Calculations on randomly placed interstitial C atoms in NiAl [Pm-3m] (concentration of 2.8 per 100 lattice sites, starting from the MLIP-selected site) with LDA on PBEsol geometries (remark: the interstitials may not be on their most stable site; many interstitials left their starting site) yield an energy difference per interstitial, starting on the DFT-searched site instead of the original site of 0.00 eV. Calculations on randomly placed interstitial N atoms in IrAl [Pm-3m] (concentration of 11.8 per 100 lattice sites, initially placed at the site identified by a DFT search) with DFT-PBEsol (remark: the interstitials may not be on their most stable site; many interstitials left their starting site; not fully relaxed) yield a per-interstitial energy change for a start instead from the site picked by a machine-learned interatomic potential of -0.03 eV.